Computed values

| crystal | space group | case | functional | formation energy [eV per atom] | measured |
|---|---|---|---|---|---|
| CuInO(AsO4) | P-1 | - | r2SCAN+rVV10 | -1.42 | - |
| LaYNi2Te5 | Cmcm | - | r2SCAN+rVV10 | -0.86 | - |
| Cd2Ti4N3 | R-3m | - | r2SCAN | -1.37 | - |
| Ta5C3 | P63/mmc | - | r2SCAN | -0.53 | - |
| Ti6MnGe | R3m | - | r2SCAN | -0.16 | - |
| ScPS4 | P-1 | - | r2SCAN+rVV10 | -1.08 | - |
| NaSrCd2GeBi | P21/m | - | r2SCAN+rVV10 | -0.46 | - |
| ScFe | Pm-3m | - | r2SCAN | 0.11 | - |
| FeV(BO3)2 | R-3 | - | HSE06 | -2.40 | - |
| Y2Mn3P4 | Pnma | - | r2SCAN+rVV10 | -1.10 | - |
| Bi4IrO9 | R3 | - | r2SCAN | -0.99 | - |
| MnGaPo2 | P-3m1 | - | r2SCAN | -0.30 | - |
| TiGe2N4 | Pnma | - | r2SCAN+rVV10 | -0.69 | - |
| distorted trirutile CrTa2O6 | - | - | r2SCAN+U | -2.91 | - |
| TlSr4Hf12TaO32 | P1 | - | HSE06 | -3.37 | - |
| Al3Si4Sb3 | P21 | - | r2SCAN+rVV10 | -0.09 | - |
| CaMn3Ge | P4/nmm | - | r2SCAN | -0.32 | - |
| Y2MgO4 | Pnma | - | r2SCAN | -3.46 | - |
| Cu4HfO4 | P4/mmm | - | r2SCAN | -1.35 | - |
| Sc2SiTe5 | P-1 | no spin | r2SCAN+rVV10 | -0.93 | - |
| Cu3RuO5 | P2/m | - | r2SCAN | -0.87 | - |
| ScRhCu2 | P42/mmc | - | r2SCAN | -0.39 | - |
| beta-MoB | Cmcm | - | r2SCAN | -0.51 | MoB (phase not stated): formation enthalpy = -88 kJ/mol |
| ZrRuO4 | I41/amd | - | r2SCAN | -2.25 | - |
| Li3Cu3Ni2O8 | R-3m | - | r2SCAN+U | -1.25 | - |
| LiAlCr4O6 | C222 | - | r2SCAN+U | -2.26 | - |
| V3(PO4)2 (vanadium(II) phosphate) | C2/m | - | r2SCAN+U | -2.45 | - |
| Ge2IrO6 | P21/c | - | r2SCAN | -1.51 | - |
| YScFe2CoIr | Cm | - | r2SCAN | -0.41 | - |
| Ca4P2Te | Pnma | - | r2SCAN | -1.53 | - |
| PtSnS2 | Pc | - | r2SCAN+rVV10 | -0.47 | - |
| CaPtOF2 | Pmm2 | - | r2SCAN | -2.67 | - |